[derived from AFQMC on cohesion (with the RPA's size correction)] GaAsSe in Pm, no. 6: correlation contribution to E_coh = 1.71 eV atom⁻¹
[derived from AFQMC on cohesion (with the RPA's size correction)] GeSiO4 in I-4: correlation contribution to E_coh = 1.93 eV atom⁻¹